HISS predicts that N-doped amorphous In-Zn-O (one N_O, In:Zn = 1:1) (remark: a learned potential made the glass; not checked against measurements, and a related check on crystals missed; the sites that gave a value needn't be typical) has an O vacancy filling energy standard deviation across sites (½N2 as the source, initial charge 0, final charge -1, Fermi energy at the CBM) of 0.42 eV.